{"compound": "SrSc2TiO6", "space_group": "No. 123", "method": "HSE06", "ρ_calc [g/cm3]": 4.307, "mean distance to the closest neighbouring atom [Å]": 2.115, "unit-cell parameter a [Å]": 3.918, "unit-cell edge length c [Å]": 8.071, "mean distance between the titanium site and the 12 closest atoms [Å]": 2.597}